Compound, System, Theory, Remark, Shortest bond length Zn-Co (to the surface) [Å], Longest bond length Zn-Co (to the surface) [Å], Height above the adsorbate-free surface's top heavy atom [Å]
bare Co(0001), "Zn atom (bonded to 3 Co of the surface) of the adsorbed product of the step ZnEt* → Zn* + Et* (earlier: ZnEt2 dissociates at its bond to Et), coverage 1.19 per nm²", r2SCAN+rVV10, the product may have lower forms, 2.43, 2.44, 2.0